Crystal	Case	Functional	Remark	Result
amorphous In-Zn-O with In:Zn = 1:2	In atom (neighbours O at 2.06, 2.19, 2.22, 2.24 and 2.25 Å; H at 1.84 Å; nearest metal In at 3.02 Å; 1.84 Å from the defect) at an O vacancy holding two H (charge 0; as two H on metals; the missing O was bonded to 2 In and 2 Zn; nearest metals Zn at 1.9 Å, In at 2.4 Å, Zn at 2.6 Å, In at 2.8 Å and Zn at 3.0 Å)	r2SCAN	such values missed their lab check, which had only other elements; a learned potential made the glass	¹¹⁵In quadrupolar coupling constant C_Q 162 MHz; asymmetry ηQ of the quadrupole coupling tensor 0.34
amorphous mixed oxide of indium, gallium and zinc in the atomic proportions 3:1:1	In atom (bonded to 5 O; to 6 O without the defect; 2.60 Å from the defect) at an O vacancy holding one H (charge +1; as H on metal; the missing O was bonded to 2 In and 1 Ga; nearest metals Ga at 1.8 Å, In at 2.1 Å, In at 2.6 Å, In at 3.2 Å and In at 3.7 Å)	LAK on r2SCAN geometries	such values missed their lab check, which had only other elements; a learned potential made the glass	¹¹⁵In quadrupolar coupling constant C_Q 248 MHz